DFT results

| Crystal | Space group | Method | Average bond length from Pt to its 6 closest atoms [Å] |
|---|---|---|---|
| SnPt2O6 | C2/m | r2SCAN+D3(BJ) | 2.035 |